Crystal  Symmetry  Case  Functional  Theoretical energy of the lowest unoccupied state relative to the highest occupied state [eV]
Ga₂SbBi  P4̄m2  neutral gallium antisite on the antimony site (Ga_{Sb}), cell size N_atoms = 32  DFT-HSE06  0.000